PET-MAD-S 1.6 (machine-learned potential) run on GaAlIn2As2Sb2 (space group Pm) finished: E_mix (ref. InGaAsSb and InAlAsSb, both R3m) = 1.431 meV per atom
PBE run on Ga3AlIn4As4Sb4 (space group R3m) finished: E_mix (ref. InGaAsSb and InAlAsSb, both R3m) = 0.589 meV per atom